{"compound": "freestanding (-101)-oriented monoclinic HfO2 (P21/c) thin film with a thickness of 8 cation layers", "system": "3 O replaced by NH on each surface per 35 Å² cell", "method": "r²SCAN+rVV10", "remark": "not checked against measurements", "effective coordination number in cation layer 1 (counted from the surface, mean of both faces)": 5.8, "effective coordination number in cation layer 2 (counted from the surface, mean of both faces)": 6.7, "effective coordination number in cation layer 3 (counted from the surface, mean of both faces)": 6.8, "effective coordination number in cation layer 4 (counted from the surface, mean of both faces)": 6.7}
{"compound": "freestanding (001)-oriented antipolar Pbca ZrO2 thin film with a thickness of 4 cation layers", "system": "Miller indices referred to a 10.1 × 5.3 × 5.1 Å cell, clean surface", "method": "r²SCAN+rVV10", "remark": "not checked against measurements; it may have no barrier to the lower form; only metastable", "effective coordination number in cation layer 1 (counted from the surface, mean of both faces)": 4.9, "effective coordination number in cation layer 2 (counted from the surface, mean of both faces)": 6.7}
{"compound": "free-standing (0001) film of 9 cation layers cut from layered hexagonal (P63/mmc) AlN", "system": "Miller indices referred to a 3.3 × 3.3 × 4.1 Å cell, clean surface", "method": "r²SCAN+rVV10", "remark": "not checked against measurements", "effective coordination number in cation layer 1 (counted from the surface, mean of both faces)": 3.9, "effective coordination number in cation layer 2 (counted from the surface, mean of both faces)": 4.6, "effective coordination number in cation layer 3 (counted from the surface, mean of both faces)": 4.7, "effective coordination number in cation layer 4 (counted from the surface, mean of both faces)": 4.7, "effective coordination number in cation layer 5 (counted from the surface, mean of both faces)": 4.7}
{"compound": "a free-standing (111) film of 5 cation layers cut from polar orthorhombic (Pca21) Hf0.5Zr0.5O2", "system": "polar axis c, Hf and Zr in alternate planes, with 2 H2O taken up on each face and 1 × (H⁺ taken off on the positive face and H⁺ added on the negative face) per 45 Å² cell", "method": "r²SCAN+rVV10", "remark": "not checked against measurements", "effective coordination number in cation layer 1 (counted from the polarization's positive face)": 6.5, "effective coordination number in cation layer 2 (counted from the polarization's positive face)": 6.8, "effective coordination number in cation layer 3 (counted from the polarization's positive face)": 6.8, "effective coordination number in cation layer 4 (counted from the polarization's positive face)": 6.7, "effective coordination number in cation layer 5 (counted from the polarization's positive face)": 6.4}
{"compound": "(10-10)-cut slab of B4 (wurtzite, P63mc) GaN with 6 cationic layers and vacuum on both sides", "system": "cell: 2×1, cell area: 33 Å², H2O uptake: 1 per face per cell", "method": "r²SCAN+rVV10", "remark": "not checked against measurements", "effective coordination number in cation layer 1 (counted from the surface, mean of both faces)": 3.9, "effective coordination number in cation layer 2 (counted from the surface, mean of both faces)": 4.0, "effective coordination number in cation layer 3 (counted from the surface, mean of both faces)": 4.0}
{"compound": "a free-standing (100) film of 6 cation layers cut from cubic (fluorite, Fm-3m) CeO2", "system": "with 1 H2O taken up on each face per 29 Å² cell", "method": "r²SCAN+rVV10", "remark": "not checked against measurements", "effective coordination number in cation layer 1 (counted from the surface, mean of both faces)": 6.5, "effective coordination number in cation layer 2 (counted from the surface, mean of both faces)": 7.8, "effective coordination number in cation layer 3 (counted from the surface, mean of both faces)": 8.0}
{"compound": "isolated slab of 12 cation layers cleaved from bulk α-Al2O3 (corundum, R-3c) along the (10-10) plane", "system": "reference cell for hkl: 4.8 × 4.8 × 13.0 Å, adsorbate loading per face: 9 H2O per 62 Å²", "method": "r²SCAN+rVV10", "remark": "not checked against measurements", "effective coordination number in cation layer 1 (counted from the surface, mean of both faces)": 5.8, "effective coordination number in cation layer 2 (counted from the surface, mean of both faces)": 5.8, "effective coordination number in cation layer 3 (counted from the surface, mean of both faces)": 5.8, "effective coordination number in cation layer 4 (counted from the surface, mean of both faces)": 5.8, "effective coordination number in cation layer 5 (counted from the surface, mean of both faces)": 5.8, "effective coordination number in cation layer 6 (counted from the surface, mean of both faces)": 5.8}
{"compound": "isolated slab of 8 cation layers cleaved from bulk brookite TiO2 parallel to (100)", "system": "Miller indices referred to a 9.2 × 5.4 × 5.1 Å cell, clean surface", "method": "r²SCAN+rVV10", "remark": "not checked against measurements", "effective coordination number in cation layer 1 (counted from the surface, mean of both faces)": 4.3, "effective coordination number in cation layer 2 (counted from the surface, mean of both faces)": 5.9, "effective coordination number in cation layer 3 (counted from the surface, mean of both faces)": 5.8, "effective coordination number in cation layer 4 (counted from the surface, mean of both faces)": 5.8}